Formula; Space group; System; Method; Remark; Total spin moment per cell [μB]; Maximum site-projected spin moment [μB]
CsAuNH3; No. 15; Ba_Cs, 1 of 8 replaced; BEEF-vdW; doubtful; 0.208; 0.007
Ge7Si9; No. 8; V_Si⁰ (site 1 of 9), supercell size: 48 atoms; HSE06; doubtful: the moment doesn't fit the electron count, so bands are partly filled on this k-mesh; 1; 0.223
chalcopyrite-type CuPN2; -; Ge_N, dopant: Ge, 5%; r2SCAN; -; 1; 0.117
Mg2GeO4; No. 74; Bi_Ge, dopant: Bi, 12.5%; r2SCAN; -; 1; 0.178